DFT results

[MACE-MPA-0+D3(BJ) (machine-learned potential)] orthorhombic NbO6Pb2Sc in Pmm2, ε = +1.5% along [010], all other strain components zero: strain-induced change in total energy = 2.082 meV atom⁻¹, uniaxial tensile stress (negative in compression) = 3.092 GPa
[PET-OMat-S (machine-learned potential)] rhombohedral Co3Pd in R-3m, (0001)-plane biaxial strain: -3%: strain-induced change in total energy = 31.04 meV atom⁻¹, mean in-plane normal stress in the tension-positive convention = -14.16 GPa
[DFT (PBEsol)] monoclinic AlO3Sc in Cm, (100)-plane biaxial strain: -1.5%: strain-induced change in total energy = 3.320 meV atom⁻¹, mean in-plane normal stress in the tension-positive convention = -2.886 GPa
[DFT (PBE)] w-AsB, (0001)-plane biaxial strain: -1%: strain-induced change in total energy = 3.318 meV atom⁻¹, mean in-plane normal stress in the tension-positive convention = -3.841 GPa
[PET-OMat-S (machine-learned potential)] Sc2GeSiO7 in Cm, +1.6% biaxial strain in the (001) plane: strain-induced change in total energy = 3.552 meV atom⁻¹, mean in-plane normal stress in the tension-positive convention = 2.896 GPa
[DFT (PBE)] monoclinic AlGaIn2N4 in Cm, (001)-plane biaxial strain: +1%: strain-induced change in total energy = 2.030 meV atom⁻¹, mean in-plane normal stress in the tension-positive convention = 2.499 GPa
[Tersoff (force field)] tetragonal GeSi11 in P-4m2, (001)-plane biaxial strain: +1.2%: strain-induced change in total energy = 2.531 meV atom⁻¹, mean in-plane normal stress in the tension-positive convention = 1.656 GPa
[rev-vdW-DF2] hexagonal MoSe2Te2W in P-6m2, biaxially strained by +1% in the (0001) plane, cell otherwise fixed: strain-induced change in total energy = 2.526 meV atom⁻¹, mean in-plane normal stress in the tension-positive convention = 1.846 GPa
[DFT (PBE)] trigonal C2SiTi in P3m1, -3% uniaxial deformation along [0001]: strain-induced change in total energy = 9.940 meV atom⁻¹, uniaxial tensile stress (negative in compression) = -8.744 GPa
[DFT-LDA] ZrSn3C4 in P-43m, +0.5% uniaxial strain along [001] (remark: doubtful: it includes the strain energy of another functional's geometry): strain-induced change in total energy = 0.555 meV atom⁻¹
[MACE-MPA-0 (machine-learned potential)] TiRu3O8 in C2/m, -3% uniaxial strain along [001], other dimensions held: strain-induced change in total energy = 7.774 meV atom⁻¹, uniaxial tensile stress (negative in compression) = -7.492 GPa
[MACE-MPA-0 (machine-learned potential)] tetragonal Ag3I2Na3O2 in P-4m2, biaxially strained by +2% in the (001) plane, cell otherwise fixed: strain-induced change in total energy = 4.622 meV atom⁻¹, mean in-plane normal stress in the tension-positive convention = 1.696 GPa
[MACE-MPA-0 (machine-learned potential)] tetragonal As2Ba2Mn3O2 in I-4m2, ε = -3% along [110], all other strain components zero: strain-induced change in total energy = 8.109 meV atom⁻¹, uniaxial tensile stress (negative in compression) = -4.011 GPa
[DFT-LDA] TaNbP2 in Pc, -0.75% biaxial strain in the (001) plane: strain-induced change in total energy = 2.505 meV atom⁻¹, mean in-plane normal stress in the tension-positive convention = -3.272 GPa
[SevenNet-l3i5 (machine-learned potential)] orthorhombic Ag3Sb in Pmm2, ε = +1.6% along [100], all other strain components zero (remark: doubtful: it relaxed to a cell whose proportions differ from the given one's by over 8%): strain-induced change in total energy = 1.122 meV atom⁻¹, uniaxial tensile stress (negative in compression) = 1.090 GPa
[PET-OMAD-S (machine-learned potential)] orthorhombic VW3 in Cmmm, (010)-plane biaxial strain: +1.6%: strain-induced change in total energy = 9.291 meV atom⁻¹, mean in-plane normal stress in the tension-positive convention = 6.028 GPa
[PBE+D3] Cd2ZnSTe2 in Imm2, -2% biaxial strain in the (001) plane: strain-induced change in total energy = 3.702 meV atom⁻¹, mean in-plane normal stress in the tension-positive convention = -1.007 GPa
[PET-MAD-S 1.6 (machine-learned potential)] trigonal C2SiSn in P3m1, -1.5% uniaxial deformation along [1-100]: strain-induced change in total energy = 2.856 meV atom⁻¹, uniaxial tensile stress (negative in compression) = -4.625 GPa
[DFT (PBE)] cubic BaO6SrTi2 in Fm-3m, (001)-plane biaxial strain: -4.5%: strain-induced change in total energy = 61.84 meV atom⁻¹, mean in-plane normal stress in the tension-positive convention = -18.96 GPa
[MACE-MPA-0 (machine-learned potential)] GaIn3SSe3, 2D sheet, biaxially strained in plane by +2.4%: strain-induced change in total energy = 8.887 meV atom⁻¹, average in-plane stress (tensile positive) = 1.614 N/m
[DFT (PBEsol)] orthorhombic AlIn2N3 in Imm2, ε = -3.6% along [001], all other strain components zero: strain-induced change in total energy = 11.81 meV atom⁻¹, uniaxial tensile stress (negative in compression) = -7.565 GPa
[DFT-LDA] rhombohedral HgSeTeZn in R3m, (10-10)-plane biaxial strain: -3%: strain-induced change in total energy = 12.44 meV atom⁻¹, mean in-plane normal stress in the tension-positive convention = -2.327 GPa
[PET-MAD-S 1.6 (machine-learned potential)] monoclinic AlGaNP in Cm, biaxially strained by -3% in the (010) plane, cell otherwise fixed: strain-induced change in total energy = 26.02 meV atom⁻¹, mean in-plane normal stress in the tension-positive convention = -9.834 GPa
[SevenNet-0+D3(BJ) (machine-learned potential)] Cd2Zn2S3Se in R3m, -1.5% uniaxial strain along [0001]: strain-induced change in total energy = 1.283 meV atom⁻¹, uniaxial tensile stress (negative in compression) = -1.179 GPa